Calculated properties

r2SCAN+rVV10 run on clean platinum (111) surface, reaction C4H7O* + H2 → butanal + H* at a full inhibitor layer of butanal (bound by butanal → C4H7O* + ½ H2; 5.4 per nm²), 1.67 nm² cell (remark: this method missed its lab check on layers' densities and losses) finished: overall reaction energy, separated reactants to separated products = 0.57 eV
transition-state theory on optB88-vdW//r2SCAN+rVV10 run on clean TiN(100), reaction Mo(cht)(CO)3 → Mo(cht)(CO)2* + CO* (Mo(cht)(CO)3 = tricarbonyl(cycloheptatriene)molybdenum) at a full inhibitor layer of 3-hexyne (bound by hexyne → C6H9* + ½ H2; 2.8 per nm²), 1.78 nm² cell, gas at 10 Pa (remark: not checked against measurements; from a constrained structure, not a true saddle; with estimated vibrations) finished: log10 k_fwd (k_fwd in s⁻¹, adsorbed reactant) at 250 °C = -7.8
HSE06-D3(BJ)//r2SCAN+rVV10 run on Si0.5Ge0.5(100)(2×1) at 1 ML H coverage (one H on each dimer atom), SiH3Cl adsorbed, 1.22 nm² cell (remark: not checked against measurements; one random arrangement of the alloy) finished: energy change on adsorption of the intact molecule (negative if bound) = -0.41 eV
transition-state theory on r2SCAN+rVV10 run on clean ruthenium (0001) surface, reaction SiH(NMe2)3 → Si(NMe2)3* + H* (SiH(NMe2)3 = tris(dimethylamino)silane) at a full inhibitor layer of butanethiol (bound by BuSH → C4H9S* + ½ H2; 5.7 per nm²), 1.57 nm² cell, gas at 10 Pa (remark: not checked against measurements; from a constrained structure, not a true saddle; the final products' energy is unknown; the inhibitors move aside, over an unknown barrier; with estimated vibrations) finished: log₁₀ of the net reaction rate per surface site (s⁻¹) at 150 °C, side reactions ignored = -67.1, log₁₀ of the net reaction rate per surface site (s⁻¹) at 250 °C, side reactions ignored = -55.0, log₁₀ of the net reaction rate per surface site (s⁻¹) at 350 °C, side reactions ignored = -46.8
transition-state theory on optB88-vdW//r2SCAN+rVV10 run on clean tungsten (110) surface, MoCl5 adsorbed on a full inhibitor layer of FC6H4NH2 (bound by FC6H4NH2 → C6H5NF* + ½ H2; 2.7 per nm²), less one molecule per cell,, 1.48 nm² cell, gas at 10 Pa (remark: not checked against measurements; with estimated vibrations) finished: log10 θ_mol,eq (fractional, non-reactive) at 400 °C = 0.0
transition-state theory on r2SCAN+rVV10 run on a-Al2O3 with an OH site density of 7.2 sites/nm², Mo(CO)6 adsorbed on a full inhibitor layer of octylphosphonic acid (bound by OctPO3H2 → OctPO3H2*; 4.5 per nm²), less one molecule per cell,, 1.11 nm² cell, gas at 10 Pa (remark: not checked against measurements; one patch of a glass that a learned potential made; the reference layer relaxed to a lower form; the slab has a lower form; with estimated vibrations) finished: log10 θ_mol,eq (fractional, non-reactive) at 250 °C = -7.5
r2SCAN+rVV10 run on bare amorphous HfO2 substrate, reaction Ru(tmm)(CO)3 → Ru(tmm)(CO)2* + CO (Ru(tmm)(CO)3 = tricarbonyl(trimethylenemethane)ruthenium) at a full inhibitor layer of (dimethylamino)trimethylsilane (bound by SiMe3(NMe2) → SiC3H9* + C2H6N*; 0.8 per nm²), 1.19 nm² cell (remark: one patch of a glass that a learned potential made) finished: r‡(Ru–O) for the reacting atoms = 2.74 Å, r‡(Ru–C) for the reacting atoms = 2.54 Å
r2SCAN+rVV10 run on Si(100)-2×1 fully covered by H–Si–Si–OH dimers with the same orientation along the row, reaction Si-H* + MoCl5 → Si-Cl* + MoHCl4, 1.18 nm² cell (remark: this method missed its lab check on barriers; a lower path may exist) finished: transition-state energy relative to the separated reactants = -0.41 eV
transition-state theory on rev-vdW-DF2//r2SCAN+rVV10 run on clean copper (111) surface, reaction Ru(C6H6)(chd) → C12H13Ru* + H* (by C-H scission; Ru(C6H6)(chd) = (benzene)(1,3-cyclohexadiene)ruthenium) at a full inhibitor layer of butanethiol (bound by BuSH → C4H9S* + ½ H2; 6.1 per nm²), 1.48 nm² cell, gas at 10 Pa (remark: not checked against measurements; a surface atom is drawn up, over an unknown barrier; from a constrained structure, not a true saddle; the final products' energy is unknown; with estimated vibrations) finished: log₁₀ of the net reaction rate per surface site (s⁻¹) at 150 °C, side reactions ignored = -49.4, log₁₀ of the net reaction rate per surface site (s⁻¹) at 250 °C, side reactions ignored = -40.1, log₁₀ of the net reaction rate per surface site (s⁻¹) at 350 °C, side reactions ignored = -33.7
transition-state theory on HSE06-D3(BJ)//r2SCAN+rVV10 run on amorphous SiO2 with 4.1 OH per nm², RuO4 adsorbed on a full inhibitor layer of (dimethylamino)dimethyl(octyl)silane (bound by SiMe2(nOct)(NMe2) + H* → SiC10H23* + C2H7N; 2.8 per nm²), less one molecule per cell,, 1.45 nm² cell, gas at 10 Pa (remark: not checked against measurements; a better pose may have been missed; one patch of a glass that a learned potential made; the reference layer relaxed to a lower form; the slab has a lower form; with estimated vibrations) finished: log10 θ_mol,eq (fractional, non-reactive) at 250 °C = -7.5
transition-state theory on optB88-vdW//r2SCAN+rVV10 (no better than guessing on published processes) run on W(110) with 0.5 ML O in threefold hollows (2×1) versus amorphous SiO2 with 4.1 OH per nm², initial uptake of bis(cyclopentadienyl)ruthenium with no inhibitor, precursor at 10 Pa (remark: r2SCAN+rVV10 missed its lab check on sticking probabilities; first steps on ideal surfaces, not a film's selectivity; one patch of a glass that a learned potential made; the slab has a lower form; this approach missed its lab check on selectivity; uptake on O-covered W may be too high) finished: decimal logarithm of the uptake-rate ratio O-covered W : SiO2 at 250 °C = 8.0, decimal logarithm of the uptake-rate ratio O-covered W : SiO2 at 350 °C = 6.0
transition-state theory on r2SCAN+rVV10 run on non-crystalline RuO2 skin on Ru(0001) carrying 3.8 OH groups per nm² (native oxide of ruthenium, modelled), tetrakis(dimethylamido)hafnium adsorbed on a full inhibitor layer of 3-hexyne (bound by hexyne → C6H10*; 0.6 per nm²), 1.57 nm² cell, gas at 10 Pa (remark: not checked against measurements; one patch of a glass that a learned potential made; with estimated vibrations) finished: log10 θ_mol,eq (fractional, non-reactive) at 250 °C = 0.0